Calculated properties

Formula & Symmetry & Case & Theory & Mean IS (vs. CaSnO$_3$ or SnO$_2$) [mm/s] \\
\hline
tetragonal HfZrTa$_2$Sn$_2$ & I4mm, tetragonal & Sn-119 Mossbauer data & DFT-r2SCAN & 1.59 \\
Ba3Ir2Sn4 & C2/m & 119Sn Mössbauer spectrum & DFT-r2SCAN & 1.97 \\
monoclinic NiPt$_2$Sn$_4$ & C2/m, monoclinic & Sn-119 Mossbauer data & DFT-r2SCAN & 2.01 \\
monoclinic La$_3$AlSn$_3$ & C2/m, monoclinic & Sn-119 Mossbauer data & DFT-r2SCAN & 1.95 \\
Sc2CuAuSn2 & Pm & 119Sn Mössbauer spectrum & DFT-r2SCAN & 1.62 \\
Sr2GaSn3 & Cm & 119Sn Mössbauer spectrum & DFT-r2SCAN & 2.18 \\
monoclinic Y$_2$CoNiSn$_4$ & Pm, monoclinic & Sn-119 Mossbauer data & DFT-r2SCAN & 1.79 \\
monoclinic Ca$_3$Zn$_2$Sn$_4$ & C2/m, monoclinic & Sn-119 Mossbauer data & DFT-r2SCAN & 2.01 \\